First-principles data

Compound & Space group & Theory & Bandgap (r2SCAN, SOC not included) [eV] \\
\hline
Ba2CeS4 & Pbam & r2SCAN & 1.39 \\
cubic Rb$_{4}$BiPa$_{3}$O$_{12}$ & Im-3m, no. 229 & r2SCAN & 1.88 \\